DFT results

- Hf3TiO8 [I-42m], Hf 4f7/2 photoelectron line: HSE06 binding energy from the valence band top 13.64 eV
- Bi3AsS6 [Cmc21], hole transport: HSE06 with spin–orbit coupling highest power factor over relaxation time (300 K) 20 ×10¹⁰ W/(m K² s), highest power factor over relaxation time (600 K) 28 ×10¹⁰ W/(m K² s), highest power factor over relaxation time (900 K) 32 ×10¹⁰ W/(m K² s)
- BaCu3InS4 [Ama2]: r2SCAN with spin–orbit coupling (remark: The undoped crystal's own electrons and holes change the coefficient by 10 μV/K or more up to 10¹⁸ per cm³ at 900 K, and the second set's often at heavier doping and lower temperature too. Those values hang on the gap, and on giving electrons and holes the same relaxation time. r2SCAN usually makes a gap too narrow. HSE06 gives these bands a gap of 2.03 eV) undoped Seebeck coefficient (600 K) -607 μV/K, undoped Seebeck coefficient (900 K) -433 μV/K
- SrAg2O4 [I41/a], at 600 K: r2SCAN lattice thermal conductivity (a) 6.1 W/(m K), lattice thermal conductivity (b) 6.1 W/(m K), lattice thermal conductivity (c) 7.6 W/(m K)